Simulation summary

ωB97M-V/SMD//B3LYP-D4 gives the cleavage of the Si-N bond in Si(NHSiH3)(OH)2-NHSiH3 (Si3N4 cluster model) by aqueous HF in the presence of H3PO4 (1 M pre-complexed etchant, +3 explicit H2O, associative route) (remark: this method missed its lab check) a Gibbs free energy of association of the separated reactants into the reactant complex at 25 °C of 16.4 kJ/mol, a ΔG‡(TS1) vs. separated reactants (Si–F formation + H transfer, 25 °C) of 38.5 kJ/mol, a ΔG_IM relative to the sum of the isolated reactants (adduct intermediate, T = 25 °C) of -7.4 kJ/mol, a Gibbs free energy of TS2 (Si–N bond cleavage) relative to the separated reactants at 25 °C of -0.7 kJ/mol and a product-complex free energy at 25 °C, referenced to the free reactants of -50.6 kJ/mol.

r²SCAN+rVV10 + harmonic transition-state theory on rescaled r²SCAN geometries and vibrations gives interstitial helium (He_{i}) diffusion in Ni3Si [No. 221] (remark: not checked against measurements; most of the impurity would be trapped at vacancies, so a measured diffusivity would be lower) a log₁₀[D(100 °C)/(m² s⁻¹)] of -12.4, a log₁₀[D(400 °C)/(m² s⁻¹)] of -9.5, a log₁₀[D(800 °C)/(m² s⁻¹)] of -8.1, a diffusion activation energy Q (from the slope of the Arrhenius plot at 400 °C) of 0.49 eV and a log10 of the diffusion pre-exponential factor D_0 (m²/s) at 400 °C of -5.9.